Simulation summary

According to scalar-relativistic r²SCAN, an isolated pair of neutral Ga and In atoms (lowest electronic state found, classical scattering by the repulsive part of the potential, Ga striking In at rest, by laboratory energy) (remark: not checked against measurements) has a nuclear stopping cross section (at 161 eV) of 337 eV Å², a nuclear stopping cross section (at 482 eV) of 654 eV Å², a nuclear stopping cross section (at 1607 eV) of 1190 eV Å² and a nuclear stopping cross section (at 4822 eV) of 1880 eV Å².

According to PBEsol, the Al solute atom at the (111) surface of cubic Cu (Fm-3m) (surface: unreconstructed (557), step type: A, terrace width: 12.4 Å, step length per Al: 7.6 Å, substitution site: step-foot Cu (top layer)) has a height above the unrelaxed step edge of -1.93 Å, an offset from the unrelaxed step edge towards the lower terrace of 1.53 Å and a shortest Al-Cu distance of 2.50 Å.

According to transition-state theory on ωB97M-V//r²SCAN+rVV10, the reaction MoO2Cl2 → MoO2Cl* + Cl* at a full inhibitor layer of (dimethylamino)trimethylsilane (bound by SiMe3(NMe2) + H* → SiC3H9* + C2H7N; 3.4 per nm²), less one molecule per cell, on amorphous InGaZnO4 surface bearing 6.9 OH groups per nm² (supercell area 1.16 nm², p_gas = 10 Pa) (remark: not checked against measurements; one patch of a glass that a learned potential made; the product can fall back, so it assumes a further step that takes 1 s; the slab has a lower form; with estimated vibrations) has a log10 of the net rate per site in s⁻¹, ignoring competing reactions (250 °C) of 4.1, a log10 of the net rate per site in s⁻¹, ignoring competing reactions (400 °C) of 0.7 and a log10 of the net rate per site in s⁻¹, ignoring competing reactions (550 °C) of -1.8.

At the HISS level, hydrogen at an interstitial site (H_i) in alpha-GaN (overall spin moment 1 μB when the defect charge is 0, 0 μB when it is -1) (remark: one charge is never the lowest (negative U); such values missed their lab check) shows an emission width at 0 K (hole capture at charge -1) of 0.48 eV.

According to CCSD(T)//ωB97X-D3(BJ), the reaction SiH2I2(g) + e⁻ → SiHI2⁻(g) + H(g) (remark: not checked against measurements) has a thermochemical threshold energy at 0 K of 0.89 eV.

At the HSE06 level, H_Se point defect in suspended monolayer 1T-HfSe2 (remark: depends on the cell's size; not checked against measurements) shows a formation energy when neutral (from H2 gas and solid Se) of 2.59 eV.

At the transition-state theory on r²SCAN-D4//PBE0-D3(BJ) level, the gas-phase reaction Rh(OAc)3 + H2 → RhH(OAc)2 + AcOH (remark: not checked against measurements; oxidative addition wasn't searched) shows a log10 of the rate per molecule in s⁻¹ under 100 Pa of the co-reactant (200 °C) of -3.1, a log10 of the rate per molecule in s⁻¹ under 100 Pa of the co-reactant (300 °C) of -1.7 and a log10 of the rate per molecule in s⁻¹ under 100 Pa of the co-reactant (400 °C) of -0.7.

At the HSE06 ΔSCF on r²SCAN geometries level, an O atom (neighbours Ga at 1.83 Å (which has 5 O), In at 2.09 Å (5 O), In at 2.10 Å (5 O); 3.17 Å from the defect) at an O vacancy holding one H (charge +1; as H on metal; the missing O was bonded to 4 In; nearest metals In at 2.0 Å, In at 2.3 Å, In at 2.4 Å, In at 2.4 Å and In at 3.4 Å) in amorphous InGaZnO_x (In/Ga/Zn molar ratio 3/1/2) (remark: not checked against measurements; a learned potential made the glass; the structure isn't a minimum in HSE06; includes a lasting rearrangement of the glass; without the cell's charged background, about 0.2 eV higher per unit of positive charge) shows a core-level O 1s binding-energy shift (relative to its element's mean in the defect-free film) of -0.18 eV.

According to r²SCAN+rVV10, the reaction MoCl5 → MoCl4* + Cl* at a full inhibitor layer of butylphosphonic acid (bound by BuPO3H2 + OH* → PC4H10O3* + H2O; 4.5 per nm²), less one molecule per cell, on hydroxylated m-ZrO2(-111) with 4.5 bridging OH/nm² (1.33 nm² supercell) (remark: an unconfirmed saddle; the reference layer relaxed to a lower form) has a reacting Mo-O distance at the transition state of 2.06 Å, a reacting Cl-Zr distance at the transition state of 2.70 Å, a reacting Mo-Cl distance at the transition state of 2.53 Å and a reacting O-Zr distance at the transition state of 2.88 Å.

According to HSE06 (partly with r²SCAN force constants) + T-matrix and Boltzmann transport, a fluorine atom occupying a phosphorus lattice site (F_P) in 3C-GaP (+2 charge state, F displaced from the lattice site on relaxation, without phonon–carrier scattering) (remark: the same calculation in r2SCAN missed its lab check on dopants that give free carriers; the defect's scattering is probably a little low) has a lattice thermal conductivity at 300 K (1e17 defects/cm³) of 113 W/(m K), a lattice thermal conductivity at 300 K (1e18 defects/cm³) of 103 W/(m K), a lattice thermal conductivity at 300 K (1e19 defects/cm³) of 68.1 W/(m K), a lattice thermal conductivity at 300 K (1e20 defects/cm³) of 30.7 W/(m K) and a lattice thermal conductivity at 300 K (1e21 defects/cm³) of 11.5 W/(m K).

According to HSE06 ΔSCF on r²SCAN+rVV10 geometries, a Si atom (bonded to H and 3 Cl, and to O of the surface) of intact adsorbed SiHCl3 on bare α-Al2O3(0001) (coverage 0.73 per nm²) (remark: its lab check passed, but had no case like this; at best metastable, as a reacted form is lower; a bond of the surface opens) has a core-level Si 2p3/2 binding energy (from the vacuum level of the adsorbate-free surface, calibrated to one measured line) of 108.88 eV.

According to r²SCAN+rVV10, rutile-phase TiO2 ((101)-oriented film, 50% of the strain needed to match SnO2, P1 symmetry) (remark: not checked against measurements; its symmetry isn't settled) has a share of O in the valence band edge of 0.95, a share of Ti in the valence band edge of 0.05 and a share of Ti in the conduction band edge of 0.96.